First-principles data

r²SCAN predicts that rhombohedral scandium gallium telluride (Sc₂Ga₂Te) (space group No. 166) has a ħω_ph at 50% of cumulative ρ(77 K) of 17 meV.
r²SCAN gives hexagonal Tb-Pt-In compound TbPtIn (space group No. 189) a ħω_ph at 50% of cumulative ρ(77 K) of 10 meV.
r²SCAN predicts that cubic scandium ruthenium carbide (ScRu₃C) (space group No. 221) has a ħω_ph at 50% of cumulative ρ(77 K) of 19 meV.
PBEsol + SOC predicts that orthorhombic ScTeS (space group No. 63) has a ħω_ph at 50% of cumulative ρ(77 K) of 9.9 meV.
r²SCAN gives monoclinic Nd-Ir compound Nd₅Ir₂ (space group No. 15) a ħω_ph at 50% of cumulative ρ(77 K) of 6.8 meV.
r²SCAN predicts that orthorhombic niobium nickel arsenide (NbNiAs₂) (space group No. 62) has a ħω_ph at 50% of cumulative ρ(77 K) of 16 meV.
r²SCAN predicts that tetragonal zirconium nitride (Zr₂N) (space group No. 136) has a ħω_ph at 50% of cumulative ρ(77 K) of 21 meV.
r²SCAN predicts that Cu2As (space group P4/nmm) has a ħω_ph at 50% of cumulative ρ(77 K) of 11 meV.
r²SCAN gives tetragonal Nb-Au compound Nb₃Au₂ (space group No. 139) a ħω_ph at 50% of cumulative ρ(77 K) of 14 meV.
r²SCAN predicts that tetragonal zirconium telluride (Zr₅Te₄) (space group No. 87) has a ħω_ph at 50% of cumulative ρ(77 K) of 12 meV.
r²SCAN gives rhombohedral strontium zirconium selenide (SrZr₄Se₈) (space group No. 166) a ħω_ph at 50% of cumulative ρ(77 K) of 7.9 meV.
r²SCAN predicts that SrPt2Si (space group P6222) has a ħω_ph at 50% of cumulative ρ(77 K) of 9.2 meV.
r²SCAN predicts that NiIn2 (space group Fm-3m) has a ħω_ph at 50% of cumulative ρ(77 K) of 13 meV.
r²SCAN predicts that tetragonal barium antimonide (Ba₂Sb) (space group No. 139) has a ħω_ph at 50% of cumulative ρ(77 K) of 5.3 meV.
r²SCAN predicts that V₄AlC₃ MAX phase has a ħω_ph at 50% of cumulative ρ(77 K) of 29 meV.
PBEsol + SOC predicts that tetragonal ordered W₀.₇₅Mo₀.₂₅ (space group No. 123) has a ħω_ph at 50% of cumulative ρ(77 K) of 20 meV.
r²SCAN gives orthorhombic yttrium cobalt silicide (YCoSi₂) (space group No. 63) a ħω_ph at 50% of cumulative ρ(77 K) of 13 meV.
PBEsol + SOC gives tetragonal hafnium niobium telluride (Hf₂NbTe₂) (space group No. 139) a ħω_ph at 50% of cumulative ρ(77 K) of 13 meV.
r²SCAN gives hexagonal titanium sulfide (Ti₃S₄) (space group No. 176) a ħω_ph at 50% of cumulative ρ(77 K) of 21 meV.
r²SCAN predicts that SrNi2Ge2 (space group I4/mmm) has a ħω_ph at 50% of cumulative ρ(77 K) of 6.1 meV.
PBEsol + SOC predicts that cubic scandium tin carbide (Sc₃SnC) (space group No. 221) has a ħω_ph at 50% of cumulative ρ(77 K) of 23 meV.
r²SCAN predicts that tetragonal Y-Cu-Au-Al compound Y₂CuAuAl₆ (space group No. 99) has a ħω_ph at 50% of cumulative ρ(77 K) of 12 meV.
r²SCAN predicts that SrCaN (space group C2/m) has a ħω_ph at 50% of cumulative ρ(77 K) of 16 meV.
PBEsol + SOC gives Sc2SiTe (space group R-3m) a ħω_ph at 50% of cumulative ρ(77 K) of 13 meV.